hcp Ru (space group P63/mmc), (11-20) surface, 6.8 Å film / GGA-PBE / density of states within about 0.2 eV of the Fermi level 1.582 states/eV per atom
wulfenite (lead molybdate) (space group I4_1/a, no. 88), (001) facet, 9.0 Å film / r²SCAN / theoretical band gap 2.85 eV
Ta2WMoP4 (space group Amm2, no. 38), neutral C interstitial defect (C_{i}), 24-atom cell, from the pure elements / PET-MAD-S 1.6 (machine-learned potential) / defect formation energy 3.59 eV
gallium phosphide (GaP) (space group C2/m, no. 12), neutral P vacancy (V_{P}), under -1% of biaxial strain in the (11-20) plane, 36-atom cell / GGA-PBEsol / mean outward shift of the defect site's first shell of neighbours -0.277 Å / largest shift of a host atom 0.564 Å
HfSn2S6 (space group C2/m) / GLLB-SC / hole mass (harmonic mean over directions) 0.617 m_e
K4CdAsP (space group R3m) / PET-OMat-S (machine-learned potential) / energy of formation -0.40 eV/atom
cesium strontium chloride (CsSrCl3) (space group P1, no. 1) / HSE06@PBE / theoretical band gap 6.27 eV
Ca6CoNiTi2O12 (space group R32, no. 155) / GGA-PBEsol / energy of formation -2.68 eV/atom
BiInSb4Te9 (space group Cm) / PBE+D3(BJ) / energy of formation -0.16 eV/atom
CoNiSi2 (space group P2_1, no. 4), (001) facet, 13.3 Å film / DFT-LDA / density of states within about 0.2 eV of the Fermi level 0.478 states/eV per atom
calcium cyanamide (CaCN2) (space group R-3m, no. 166), neutral Ca self-interstitial (Ca_{i}), 32-atom cell, from the pure elements / GGA-PBEsol / defect formation energy 1.84 eV
zinc iodide (ZnI2) (space group P-3m1, no. 164) / DFT-LDA / volume 28.4 Å³/atom